First-principles data

formula, case, functional, remark, result
Zn_Si near the a-SiO2/a-InGaZnO4 interface, "layer: amorphous SiO2, distance from interface 2: 0.5 Å, bonded atoms: 4 O", TASK, one site in one model; one charge is only metastable; includes a wider rearrangement of the stack; involves a charge at which the stack's own anions bond to each other; not converged with the cell's size; the same calculation in HSE06 missed its lab check, transition level above valence band of amorphous InGaZnO4 (0/-1) -0.25 eV
an O vacancy with added NH near the interface of amorphous Al2O3 on amorphous InGaZnO4, 0.2 Å into the amorphous InGaZnO4 from interface 1, HISS, one site in one model; the passivant doesn't stay bonded at the defect; the defect moves or rebonds away from this site; includes a wider rearrangement of the stack; an unsure charge correction; the same calculation in HSE06 missed its lab check, transition level above valence band of amorphous InGaZnO4 (+5/+3) 2.05 eV; transition level above valence band of amorphous InGaZnO4 (+3/0) 2.38 eV